Formula, Symmetry, System, Theory, Remark, Result
c-BN, -, Pd in an interstitial position (Pd_i), G₀W₀@r2SCAN + r2SCAN relaxation energies, a lower state may be missing; less sure for a partly filled d or f shell; an unsure finite-size correction; the host's gap may be too narrow; not converged with the cell's size; not checked against measurements, ε(2+/3+) − E_v 0.99 eV
a-HfAl2O5, -, "reaction Hf-O + HCl → Hf-Cl + H-O of one molecule with one Hf-O bond, one representative scissile bond (2.11 Å), attacked Hf centre bound to 7 O, leaving-group O bound to 2 Al and 1 Hf at 100° and 101° to the scissile bond", r2SCAN+rVV10, a learned potential made the glass; other bonds change too; the molecule falls apart with no barrier; the attacked bond doesn't fully break, ΔE_ZPE for the reaction (starting from the free gas and the empty glass) 0.17 eV
wet-etch step in which H3PO4 in water breaks the Si-O bond of the SiO2 cluster model Si(OH)F2-OSiH3, -, "no further explicit waters, etchant at 1 mol/L, associative path", r2SCAN-D4/SMD//B3LYP-D4, this method missed its lab check, "Gibbs free energy of the reactant complex relative to the separated reactants at 25 °C 11.2 kJ mol⁻¹; free energy of the Si–O bond-forming transition state TS1 relative to the isolated reactants at 25 °C 27.7 kJ mol⁻¹; G(first intermediate, adduct) − G(separated reactants) at 25 °C 22.3 kJ mol⁻¹; relative Gibbs energy of TS2 (hydrogen transfer, 25 °C, separated reactants as zero) 46.5 kJ mol⁻¹; second-intermediate free energy referenced to the free reactants (adduct, 25 °C) 48.3 kJ mol⁻¹; Gibbs free energy change from the isolated reactants to transition state 3 (silicon–oxygen bond scission) at 25 °C 51.4 kJ mol⁻¹"
wurtzite ZnO, -, "pair made of a Li substitutional on Zn and a Na substitutional on Zn (Li_Zn–Na_Zn), lowest formation energy configuration for each q", DD-r2SCAN, not checked against measurements, "ΔV_rel (q = -1, E_F = E_V) 3.2 Å³; relaxation volume for q = -1, E_F at the CBM 0.7 Å³; sensitivity of the defect formation energy to biaxial tensile strain in the (001) plane, charge state -1, electron chemical potential at the VBM -25 meV/%; strain derivative of the defect formation energy for uniaxial stress along [100] (tensile strain positive), charge state -1, E_F at the VBM, minimum over defect orientations -12 meV/%; strain coefficient of the formation energy (tension positive) for uniaxial loading along [100] with free lateral relaxation, most positive over orientations, charge -1, Fermi level at E_V 2 meV/%"
ZB ZnO containing 4.17% manganese (cation basis), -, "cell and ions relaxed to zero stress, single Zn46Mn2O48 SQS cell", HSE06 on r2SCAN+rVV10 geometries, this method missed its lab check, computed E_g (counting any defect levels) 1.76 eV
diffusion of the pair of substitutional W and a vacancy on Ru sites along the Σ3 (112)[1-10] symmetric tilt grain boundary in CsCl-type RuAl, -, -, r²SCAN, "not checked against measurements; the defect's lowest form includes an antisite, and might come apart", segregation energy referenced to the identical defect in bulk RuAl (negative values favor segregation) -1.36 eV
rutile-structured TiO2 with 1 lutetium substituted for titanium and 1 interstitially incorporated hydrogen per 16 formula units, -, "lowest-energy configuration in the search, zero-stress geometry, symmetry P1, a ≤ b along the parent rutile axes", DFT-LDA, "not checked against measurements; the rutile cell can't hold a distortion that may lower it; the cell is polar, so this may be a frozen ferroelectric's response; undoped rutile TiO2 comes out much too soft; includes local shifts around the defects", formal-charge ionic polarization 4.7 μC/cm2
gaseous SF3, -, name: sulfur trifluoride, G0W0@ωB97X-D3(BJ)//ωB97X-D3(BJ), not checked against measurements, "binding energy of the occupied level numbered 13 from the HOMO, degenerate sets counted once 24.4 eV; binding energy of the occupied level numbered 14 from the HOMO, degenerate sets counted once 25.2 eV; binding energy of the occupied level numbered 15 from the HOMO, degenerate sets counted once 37.4 eV; binding energy of the occupied level numbered 16 from the HOMO, degenerate sets counted once 40.2 eV"
"silicon (100) surface (2×1) whose dimers each carry one hydrogen atom and one OH group, with all the groups on the same side of the row", -, "Hf atom (in a molecule with no bond to the surface; bonded to 3 N and 5 C) of intact adsorbed HfCp(NMe2)3, 0.85 nm⁻² coverage", r2SCAN ΔSCF on r2SCAN+rVV10 geometries, "its lab check passed, but had no case like this; the surface is metastable, as it has a lower form; its calibration, in a metal, may not carry over; less sure for a transition metal in a compound", "Hf 4f7/2 binding energy (referenced to the vacuum level of the adsorbate-free surface, calibrated to one measured line) 20.50 eV"
"scandium-doped HfO2 in the polar Pca2_1 phase, Sc on 6.25% of cation sites with compensating V_O on 1.56% of O sites", -, "uniform switching with polar-spacer interchange, (001) film, ε_biax = +1%, one quasirandom Hf30Sc2O63 cell", GGA-PBEsol, not checked against measurements, "energy barrier to polarisation reversal, ΔE_b 36.5 meV per formula unit; energy of the switched state referenced to the as-built state, dopants staying on the same sites 10.0 meV per formula unit; c-axis spontaneous polarization, half the polarization change on switching 47.5 μC/cm2"
a-HfO2 with F coverage of 6.7 nm⁻², -, "C atom (bonded to 3 H and Al, and to Hf of the surface) of intact adsorbed AlMe3, 0.84 nm⁻² coverage", r2SCAN+rVV10, "one small patch, and a learned potential made the glass; the surface is metastable, as it has a lower form", C-H bond distance 1.10 Å; C-Al bond distance 2.05 Å; bond length between adsorbate C and surface Hf 2.61 Å; height above the topmost non-hydrogen atom of the adsorbate-free surface -1.2 Å
one Mn adatom at the triangular-microfaceted B step of the Re(0001) surface, -, -, RPBE, the same calculation in r2SCAN+rVV10 missed its lab check on metal adatoms, "adatom binding energy at the foot of the step, relative to the free atom (negative if bound) -3.233 eV"
In-Zn-O in the amorphous phase (In:Zn at. ratio 2:1), -, "O atom (bonded to 3 In and 1 Zn at 2.06 to 2.40 Å), undefected host, quenched structure no. 4", HSE06 on r2SCAN geometries, such values missed their lab check; a learned potential made the glass, ¹⁷O quadrupolar coupling constant C_Q 3.07 MHz
Si(110)/SiO2 interface, -, "Si dangling bond (backed by three Si, a centre of the Pb family) near the interface, 0.9 Å into the Si from interface 1, total charge 0, reaction: Si• + H2S → Si-SH + H", HISS, "one path at one site in one model; the bonds that change differ from those named; the released atom ends up bonded, not free; the products have a lower arrangement; not checked against measurements", "activation energy for the reverse reaction, E_a,r 0.72 eV"
amorphous In-Ga oxide (In:Ga = 1:5), -, "O atom (bonded to 1 In and 2 Ga; 3.05 Å from the defect) at an O vacancy (charge 0; the missing O was bonded to 3 Ga; nearest metals Ga at 1.5 Å, Ga at 1.6 Å, Ga at 2.1 Å, Ga at 3.3 Å and Ga at 3.4 Å)", r²SCAN, "such values missed their lab check; a learned potential made the glass; the sign means little, as η is near 1", ¹⁷O quadrupolar coupling constant C_Q 3.69 MHz; EFG asymmetry parameter η 0.91
hexagonal GaN, -, "Rh substitutional on Ga (Rh_Ga), charge -1, spin 3/2, about C3v symmetry, nucleus: Rh with 4 N at 2.13 Å, part of the defect and with the most spin", DD-PBE0 on HSE06 geometries, "transition-metal guests' couplings missed their lab check; the orbital term is left out, and may be large", ¹⁰³Rh isotropic hyperfine parameter a 41.5 MHz; anisotropic ¹⁰³Rh hyperfine constant b (A∥ = a + 2b) 0.10 MHz
the aqueous cleavage of the Si-N bond of Si(NHSiH3)2(NH2)-NHSiH3 (a cluster model of silicon nitride) by HF, -, "3 further explicit waters, etchant at 1 mol/L, associative path", LC-ωPBE-D3(BJ)/SMD//B3LYP-D4, this method missed its lab check, "second-intermediate free energy referenced to the free reactants (adduct, 25 °C) 27.6 kJ mol⁻¹; free energy of the third activated complex (H transfer) relative to the sum of the individual reactant free energies at 25 °C 29.9 kJ mol⁻¹; Gibbs energy ΔG at 25 °C of the third intermediate (an adduct) referenced to infinitely separated reactants -7.3 kJ mol⁻¹"
theta-Al2O3, C2/m, "vacancy of O next to interstitial H, charge 0, spin 1/2, on the O site with 3 Al at a mean 1.79 Å, about Cs symmetry, nucleus: Al with 6 O at 1.85 to 2.00 Å, 3.25 Å from the atom with the most spin, mean of 2 alike", HSE, this charge is never the stable one; the isotropic part lacks core polarization, ²⁷Al Fermi contact coupling A_iso 17.3 MHz; ²⁷Al anisotropic hyperfine constant b (A∥ = a + 2b) 1.16 MHz
gas-phase reaction Rh(Me-amd)(CO) + HF → RhH(Me-amd)F(CO), -, "Me-amd: N,N'-dimethylacetamidinate", r2SCAN-D4//ωB97X-D3(BJ), the same calculation in ωB97M-V missed its lab check on activation energies, "ΔH‡ (298 K, singlet path, vs. separated reactants) -27.3 kJ mol⁻¹"
subsurface interstitial P under the Si/Ti-terminated Ti5Si3(0001) surface, -, "2.1 P atoms/nm², most stable site 2.15 to 4.3 Å deep", BEEF-vdW on rescaled rev-vdW-DF2 geometries, the same calculation in rev-vdW-DF2 missed its lab check on pure metals, E_abs(P) vs. PH3(g) − 3/2 H2(g) (exothermic if < 0) -2.32 eV; energy relative to the P adatom -0.41 eV
a Ga dangling bond (backed by two As and one O) near the interface of Al2O3 on cation-terminated In0.5Ga0.5As(001), -, "0.5 Å into the In0.5Ga0.5As from interface 1, the upper cation-terminated (001) face of In0.5Ga0.5As against Al2O3, total charge 0, reaction: Ga-H + H2O → Ga-OH + H2", r²SCAN, one path at one site in one model; not checked against measurements, IS energy vs. isolated neutral passivated site + H2O(g) -0.39 eV; saddle-point energy measured from the neutral passivated site and a gas-phase H2O molecule at infinite separation 0.77 eV
the first intermediate in the aqueous cleavage of the Ge-O bond of Ge(GeH3)(OH)2-OGeH3 (a cluster model of germanium's native oxide) by HF with H3O⁺, -, "3 further explicit waters, etchant at 1 mol/L, its parts already together, associative path; at this point: adduct", ωB97M-V/SMD//B3LYP-D4, -, Ge–O(leaving group) Wiberg bond index 0.35; IAO charge on the central Ge atom 1.37 e; IAO charge q(O) of the leaving atom -0.79 e; Ge-F Wiberg bond order (new bond) 0.48
bixbyite In2O3, Ia-3, "Zn on In's site next to interstitial F, in its lowest form at each charge", HSE, the supercell may bias an open shell's anisotropy; not checked against measurements, "ΔE_f (q = -1, E_F = E_VBM) at a hydrostatic volume change ΔV/V_0 = -1.5% 68 meV; ΔE_f (q = -1, E_F = E_VBM) at a hydrostatic volume change ΔV/V_0 = +1.5% -72 meV; ΔE_f at -2% biaxial strain in the (001) plane, lowest-energy defect orientation, q = -1, E_F = E_VBM 10 meV; ΔE_f at +2% biaxial strain in the (001) plane, lowest-energy defect orientation, q = -1, E_F = E_VBM -155 meV; E_form(ε = -1%) − E_form(ε = 0), uniaxial σ ∥ [110], q = -1, E_F = E_V, lowest-energy orientation -34 meV; E_form(ε = +1%) − E_form(ε = 0), uniaxial σ ∥ [110], q = -1, E_F = E_V, lowest-energy orientation -73 meV"
"SiH2I2 adsorbed on (100)-oriented, Co/Si-terminated CoSi after prior adsorption of 5.1 I atoms per nm²", -, supercell area of 1.17 nm², rev-vdW-DF2, this method missed its lab check on clean surfaces; it may split as it lands; an adsorbate has partly split; an adsorbed state may be short-lived; the search may have missed a lower arrangement of the layer; it binds differently on the clean surface, adsorption energy relative to that on the clean surface (positive = destabilized) 2.12 eV